r2SCAN+rVV10 run on HfO2:Mg (3.12 cat%) in the monoclinic P21/c phase with compensating V_O on 1.56% of sites, stress-free, one quasi-random Hf31MgO63 cell finished: density = 9.955 g/cm³, effective polar phonon frequency = 346 cm-1